DFT results

Q: What does r2SCAN meta-GGA give for PtSi in Cmcm?
A: The critical temperature for superconductivity with Coulomb parameter μ* = 0.10 is 1.0 K and the critical temperature for superconductivity with Coulomb parameter μ* = 0.16 is 0.23 K.

Task: estimate the r2SCAN meta-GGA result for tantalum digermanide in P6_222.
Answer: critical temperature for superconductivity with Coulomb parameter μ* = 0.10 4.3 K and critical temperature for superconductivity with Coulomb parameter μ* = 0.16 1.9 K

Task: estimate the r2SCAN meta-GGA result for Ti3SiC in Cmcm.
Answer: critical temperature for superconductivity with Coulomb parameter μ* = 0.10 1.2 K and critical temperature for superconductivity with Coulomb parameter μ* = 0.16 0.14 K

Q: What does r2SCAN meta-GGA give for Zn7Nb6 in R-3m?
A: The critical temperature for superconductivity with Coulomb parameter μ* = 0.10 is 0.00 K and the critical temperature for superconductivity with Coulomb parameter μ* = 0.16 is 0.00 K.

Q: What does PBEsol + spin-orbit coupling give for Al2PtHf6 in P-62m?
A: The critical temperature for superconductivity with Coulomb parameter μ* = 0.10 is 5.6 K and the critical temperature for superconductivity with Coulomb parameter μ* = 0.16 is 3.7 K.

Task: estimate the r2SCAN meta-GGA result for SnInZr4C2 in P-6m2.
Answer: critical temperature for superconductivity with Coulomb parameter μ* = 0.10 0.00 K and critical temperature for superconductivity with Coulomb parameter μ* = 0.16 0.00 K

Task: estimate the PBEsol + spin-orbit coupling result for In3IrRhZr3 in P-6.
Answer: critical temperature for superconductivity with Coulomb parameter μ* = 0.10 0.00 K and critical temperature for superconductivity with Coulomb parameter μ* = 0.16 0.00 K

Task: estimate the r2SCAN meta-GGA result for Cu3Ni2Y in P6/mmm.
Answer: critical temperature for superconductivity with Coulomb parameter μ* = 0.10 0.00 K and critical temperature for superconductivity with Coulomb parameter μ* = 0.16 0.00 K

Q: What does r2SCAN meta-GGA give for β-tungsten?
A: The critical temperature for superconductivity with Coulomb parameter μ* = 0.10 is 0.00 K and the critical temperature for superconductivity with Coulomb parameter μ* = 0.16 is 0.00 K.

Q: What does r2SCAN meta-GGA give for ZrTi3N4 in Cmmm?
A: The critical temperature for superconductivity with Coulomb parameter μ* = 0.10 is 17 K and the critical temperature for superconductivity with Coulomb parameter μ* = 0.16 is 10 K.

Task: estimate the PBEsol + spin-orbit coupling result for Sn2AgLi2 in I4_1/amd.
Answer: critical temperature for superconductivity with Coulomb parameter μ* = 0.10 0.00 K and critical temperature for superconductivity with Coulomb parameter μ* = 0.16 0.00 K

Task: estimate the r2SCAN meta-GGA result for CuRh2Y2Si3 in Amm2.
Answer: critical temperature for superconductivity with Coulomb parameter μ* = 0.10 0.15 K and critical temperature for superconductivity with Coulomb parameter μ* = 0.16 0.00 K

Q: What does PBEsol + spin-orbit coupling give for Ta2Te3 in C2/m?
A: The critical temperature for superconductivity with Coulomb parameter μ* = 0.10 is 0.67 K and the critical temperature for superconductivity with Coulomb parameter μ* = 0.16 is 0.12 K.

Q: What does r2SCAN meta-GGA give for Bi4Sc5Te in I4/m?
A: The critical temperature for superconductivity with Coulomb parameter μ* = 0.10 is 0.00 K and the critical temperature for superconductivity with Coulomb parameter μ* = 0.16 is 0.00 K.

Q: What does r2SCAN meta-GGA give for GaAuZr in P-6m2?
A: The critical temperature for superconductivity with Coulomb parameter μ* = 0.10 is 0.12 K and the critical temperature for superconductivity with Coulomb parameter μ* = 0.16 is 0.00 K.